First-principles data

* ZrVPt6 (space group #123), neutral Vac_Zr defect, 32 atoms per supercell: r²SCAN (remark: doubtful) total spin moment per cell 4.603 μB
* NaAuO2 (space group #63), neutral V_Au defect, 48 atoms per supercell: r2SCAN+D3(BJ)-ATM total spin moment per cell 3 μB, maximum site-projected spin moment 0.447 μB
* Sr2Bi2O2S3 (space group #12), Sb_S defect (10-fold site), substitution level 1/9: r²SCAN total spin moment per cell 1 μB, maximum site-projected spin moment 0.482 μB
* Sr2SiCN4 (space group #12), B_Si defect, substitution level 1/4: r²SCAN total spin moment per cell 0.999 μB, maximum site-projected spin moment 0.355 μB